Computed values

| compound | space group | system | functional | surface formation energy [J m⁻²] |
|---|---|---|---|---|
| Lu6WO12 | R-3, rhombohedral | (21-31) surface plane | r2SCAN | 1.1 |
| D011 nickel trialuminide | - | (1 0 1) surface plane, spin-restricted | r2SCAN | 1.4 |
| Zn2Ge2AsP3 | C2, monoclinic | (4 0 -1) surface plane | r2SCAN | 0.9 |
| Heusler Fe2TiSi | - | (1 1 0) surface plane, spin-restricted | r2SCAN | 3.0 |
| L12 Ni3Ge | - | (2 1 1) surface plane | r2SCAN | 2.1 |
| NaDyTi2O6 | Imm2, orthorhombic | (1 2 1) surface plane | r²SCAN+U | 1.2 |
| MnP4O11 | P21/c, monoclinic | (1 0 -2) surface plane | r²SCAN+U | 0.5 |
| ZnMoN2 | P63mc, hexagonal | (20-25) surface plane | r2SCAN | 2.3 |
| K2NaCl3 | P-3m1, trigonal | (10-12) surface plane | r2SCAN | 0.1 |
| scandium dioxide | C2/m, monoclinic | (1 1 -1) surface plane | r²SCAN+rVV10 | 1.2 |
| BaCu5As3 | Cmcm | (010) surface | r2SCAN | 0.6 |
| Mn3N | P6322, hexagonal | (11-21) surface plane | r²SCAN+rVV10 | 1.9 |
| Ga2SbAs | I-42d, tetragonal | (1 1 0) surface plane | r2SCAN | 0.6 |
| Li3PaS4 | P2/c | (100) surface | r2SCAN | 0.4 |
| CaAs2 | Pna21 | (100) surface | r2SCAN | 0.3 |
| HP3-silicon disulfide | - | (1 1 0) surface plane | r²SCAN+rVV10 | 0.8 |